Simulation summary

crystal	space group	method	lattice parameter a [angstrom]	unit-cell parameter b [angstrom]	unit cell dimension c [angstrom]	ρ_calc [g cm⁻³]	average nearest-neighbour interatomic distance [angstrom]	mean nearest-neighbour (NN) distance of nickel for a coordination number of 12 [angstrom]
Ti2NiPd	Cmmm	r2SCAN meta-GGA	3.960	3.962	7.272	7.593	2.645	2.668